Simulation summary

Q: What does LDA give for an α-In2Se3 bilayer with inward-facing fourfold-coordinated sides along the AcBbA BcCaB → AcBbA CaAbC sliding path (strain: -1% biaxial, stacking order: bottom → top, anions: uppercase) (remark: the same calculation in r2SCAN+rVV10 missed its lab check; a layer's own planes slip at some shifts, so it may keep its form only by symmetry)?
A: The Frenkel–Kontorova width of a shear-type domain wall is 3.46 nm.